Computed values

When Sn3Pb4Se2Te5 (space group R3m) is calculated with DFT-LDA (remark: doubtful: it includes the strain energy of another functional's geometry), the E_form is -0.4 eV/atom.

We ran OFR2 on W2MoInSe3 (space group P21/m) (remark: doubtful: it includes the strain energy of another functional's geometry) and found that its E_form is -0.3 eV/atom.

We ran HSE on CoRu2Ni3Si6 (space group P4mm) (remark: doubtful: it includes the strain energy of another functional's geometry) and found that its E_form is -0.5 eV/atom.

When MgSr2Te3 (space group P-3m1) is calculated with HSE, the E_form is -1.6 eV/atom.

When Ga2Hf6Ge (space group P4/mmm) is calculated with vdW-DF-cx (remark: doubtful: it includes the strain energy of another functional's geometry), the E_form is 0.1 eV/atom.

When LiRhSe2 (space group R-3m) is calculated with GGA-PBEsol, the E_form is -0.7 eV/atom.

When Mo3Se2S2 (space group C2/m) is calculated with MACE-MPA-0 (machine-learned potential), the E_form is -0.5 eV/atom.

When Pd2Ta2GeSi (space group Pmc21) is calculated with GGA-PBEsol, the E_form is -0.6 eV/atom.

When AlRhFeHf (space group F-43m) is calculated with r2SCAN-L, the E_form is -0.7 eV/atom.

When Cd2Pb2S3Te (space group Amm2) is calculated with SG4, the E_form is -0.3 eV/atom.

We ran r2SCAN+D3(BJ) on La2CCl2 (space group P-3m1) and found that its E_form is -1.7 eV/atom.

When LaScPtCoZn4 (space group Amm2) is calculated with r²SCAN, the E_form is -0.4 eV/atom.

When AlAu4Mg3 (space group I4/mmm) is calculated with BLYP (remark: doubtful: it includes the strain energy of another functional's geometry), the E_form is -0.6 eV/atom.

When WTa2TiS8 (space group P2/m) is calculated with r2SCAN+D3(BJ)-ATM, the E_form is -1.2 eV/atom.

When Ge3Bi2Se3Te3 (space group R3m) is calculated with PET-OMat-S (machine-learned potential) (remark: doubtful: it includes the strain energy of another functional's geometry), the E_form is -0.2 eV/atom.

When In4Cu4La3 (space group I-43m) is calculated with r²SCAN, the E_form is -0.4 eV/atom.